Calculations on SrAu2Bi in Fm-3m with r2SCAN+rVV10 yield a states at the Fermi level per eV per atom of its element (Sr 4d) of 0.41, a states at the Fermi level per eV per atom of its element (Au 5d) of 0.10, a states at the Fermi level per eV per atom of its element (Bi 6s) of 0.052 and a states at the Fermi level per eV per atom of its element (Bi 6p) of 0.81.
With r2SCAN+U, we obtain for PmCrWO6 in P-31c an electron density of states mass of 2.2 m_e, an effective density of conduction states at 300 K of 8e+19 per cm³, a distance to the next conduction band of its spin of 0.15 eV, a distance to the conduction bottom of the other spin of 0.10 eV, a hole mass of 5.9 m_e and a hole density of states mass of 8.2 m_e.
Calculations on Sr2Ir3AuSn4 in P-4m2 with r2SCAN yield a volume of 23.0 Å³/atom.
With r2SCAN, we obtain for AlF3 in Im-3 an electrons per atom (filled shells, Al 3p) of 0.5, a band centre from the valence band top (filled shells, Al 3p) of -3.55 eV, an electrons per atom (filled shells, F 2p) of 5.7 and a band centre from the valence band top (filled shells, F 2p) of -1.93 eV.
With r2SCAN+rVV10, we obtain for (H3O)Ag(HSO4)2 in P21/c an elastic constant (C44) of 12.3 GPa, an elastic constant (C55) of 10.3 GPa, an elastic constant (C66) of 12.0 GPa, an elastic constant (C15) of 1.7 GPa, an elastic constant (C25) of 2.7 GPa and an elastic constant (C35) of 5.3 GPa.
Calculations on GdIrSi in Pnma with r2SCAN yield a magnetisation of 1.54 T and a spin polarisation at Fermi level of 14 %.
Calculations on MgH10As4O16 in P-1 with r2SCAN+rVV10 yield a mean Bader charge (Mg) of 1.78 e, a mean Bader charge (H) of 0.66 e, a mean Bader charge (As) of 2.86 e and a mean Bader charge (O) of -1.24 e.
With r2SCAN, we obtain for Ba2Pd3Sn in R-3m a nearest neighbours (Pd–Sn) of 2.82 Å and a nearest neighbours (Ba–Pd) of 3.23 Å.